Simulation summary

formula & system & theory & remark & result \\
\hline
GaMe3 adsorbed on bare α-quartz SiO2(0001), closed by siloxane bridges & adsorbed as the whole molecule, 0.70 per square nanometre & ωB97M-V//r2SCAN+rVV10 & not checked against measurements & energy of adsorption, negative when adsorption is favorable -0.53 eV \\
SiBr2* on Mo(111) & - & r2SCAN+rVV10//rev-vdW-DF2 & the same calculation in rev-vdW-DF2 missed its lab check & E_ad (negative = bound) -4.16 eV; E_form (ref. HBr(g), SiH4(g), H2(g)) -4.10 eV \\
2,2,6,6-tetramethyl-3,5-heptanedione (enol) adsorbed on hydroxylated monoclinic HfO2(-111), with 2.3 terminal OH and 2.3 bridging OH per nm² & adsorbed as the whole molecule, 0.57 per square nanometre & ωB97M-V//r2SCAN+rVV10 & not checked against measurements; at best metastable, as a reacted form is lower in r2SCAN+rVV10 & energy of adsorption, negative when adsorption is favorable -1.87 eV \\
hexafluorobutadiene adsorbed on amorphous Al2O3 with 7.2 OH per nm² & adsorbed as the whole molecule, 0.90 per square nanometre & ωB97M-V//r2SCAN+rVV10 & not checked against measurements; one small patch, and a learned potential made the glass; the surface is metastable, as it has a lower form & energy of adsorption, negative when adsorption is favorable -0.91 eV \\
SiMe3Cl adsorbed on β-Si3N4(0001) with 6.0 NH2 and 6.0 NH per nm² & coverage 0.67 per nm², intact & CCSD(T)-corrected RPA+rSE//r2SCAN+rVV10 & not checked against measurements & energy of adsorption, negative when adsorption is favorable -0.38 eV \\
WOCl4 adsorbed on Ru(0001), with a full layer of H in fcc hollows & coverage 0.99 per nm², intact & rev-vdW-DF2 & not checked against measurements & energy of adsorption, negative when adsorption is favorable -0.60 eV \\
RuO4 adsorbed on Si(111), with one CH3 on each top Si atom & coverage 0.87 per nm², intact & rev-vdW-DF2//r2SCAN+rVV10 & not checked against measurements; the gap nearly closes, so it's sensitive to the cell and method; at best metastable, as a reacted form is lower in r2SCAN+rVV10 & energy of adsorption, negative when adsorption is favorable -0.52 eV \\
AlCl3 adsorbed on bare β-Ga2O3(010) & coverage 0.73 per nm², intact & RPA+rSE@PBEsol//r2SCAN+rVV10 & not checked against measurements; counts from the monomer, though the vapour can be largely dimers; the surface is metastable, as it has a lower form; at best metastable, as a reacted form is lower in r2SCAN+rVV10 & energy of adsorption, negative when adsorption is favorable -3.52 eV \\
AlI3 adsorbed on CoAl(110) exposing both Al and Co atoms & - & rev-vdW-DF2 & this method missed its lab check; an adsorbate has partly split & E_ad (negative = bound) -3.56 eV; formation energy (reference species: Al(s), HI(g), H2(g)) -6.27 eV \\
atomic O adsorbed on TiN(111), with a full layer of O in the places of the next N & coverage of 1.08 × 10¹⁴ cm⁻² & RPBE & not checked against measurements; an idealized termination; a bond of the surface opens & energy of adsorption, negative when adsorption is favorable -5.44 eV; adsorption energy per half O2 molecule consumed, free O2 as reference -2.54 eV \\
Cr(CO)6 on O-precovered Ir(111) (quarter monolayer, fcc hollows, 2×2 periodicity) & adsorbed as the whole molecule, 0.98 per square nanometre & vdW-DF2 & not checked against measurements; at best metastable, as a reacted form is lower in r2SCAN+rVV10 & energy of adsorption, negative when adsorption is favorable -0.51 eV \\
H2O2 on an initially clean (100) surface of Si0.5Ge0.5 with tilted (buckled) dimers in a p(2×2) arrangement & adsorbed as the whole molecule, 0.82 per square nanometre & HSE06-D3//r2SCAN+rVV10 & the same calculation in r2SCAN+rVV10 missed its lab check; one random arrangement of the alloy; at best metastable, as a reacted form is lower in r2SCAN+rVV10 & energy of adsorption, negative when adsorption is favorable -0.87 eV \\
CO2 on clean monoclinic ZrO2(-111) & adsorbed as the whole molecule, 0.75 per square nanometre & RPBE-D3//r2SCAN+rVV10 & - & energy of adsorption, negative when adsorption is favorable -0.51 eV \\
1,2,4-triazole adsorbed on amorphous Si2N2O with 1.7 NH2, 3.4 OH and 3.4 NH per nm² & adsorbed as the whole molecule, 0.85 per square nanometre & r2SCAN+rVV10 & not checked against measurements; one small patch, and a learned potential made the glass; the surface is metastable, as it has a lower form & energy of adsorption, negative when adsorption is favorable -0.86 eV \\